Calculated properties

1. C16H18Cs2N4O12V2 [No. 2]: r²SCAN+rVV10 gap slope with pressure -144 meV/GPa, calculated gap slope with log volume 2.24 eV, calculated least direct gap slope with log volume 2.33 eV, hydrostatic bulk modulus 15.5 GPa
2. Bi2Pd3O8 [C2/m]: DFT (r2SCAN) gap slope with pressure -22.0 meV/GPa, calculated gap slope with log volume 2.93 eV, calculated least direct gap slope with log volume 0.97 eV, log moment slope with log volume 0.20, hydrostatic bulk modulus 133 GPa
3. Ba3MoO6 [C2/m]: DFT (r2SCAN) gap slope with pressure 8.6 meV/GPa, calculated gap slope with log volume -0.84 eV, calculated least direct gap slope with log volume -1.60 eV, hydrostatic bulk modulus 97.7 GPa
4. C15H10KNO5 [P21]: r²SCAN+rVV10 gap slope with pressure -28.5 meV/GPa, calculated gap slope with log volume 0.64 eV, calculated least direct gap slope with log volume 0.51 eV, hydrostatic bulk modulus 22.5 GPa
5. barium cobaltate [No. 63]: r²SCAN+U gap slope with pressure -8.2 meV/GPa, calculated gap slope with log volume 0.45 eV, calculated least direct gap slope with log volume 0.08 eV, log moment slope with log volume 0.15, hydrostatic bulk modulus 55.5 GPa
6. Lu2O2(O2) [No. 12]: DFT (r2SCAN) gap slope with pressure 10.7 meV/GPa, calculated gap slope with log volume -1.86 eV, calculated least direct gap slope with log volume -1.79 eV, hydrostatic bulk modulus 173 GPa
7. Rb2PdBrCl3 [No. 38]: r²SCAN+rVV10 gap slope with pressure -65.2 meV/GPa, calculated gap slope with log volume 0.97 eV, calculated least direct gap slope with log volume 0.97 eV, hydrostatic bulk modulus 14.8 GPa
8. Cu3Co3Te2O16 [No. 1]: r²SCAN+U gap slope with pressure -2.4 meV/GPa, calculated gap slope with log volume 0.31 eV, calculated least direct gap slope with log volume 0.50 eV, log moment slope with log volume 2.75, hydrostatic bulk modulus 128 GPa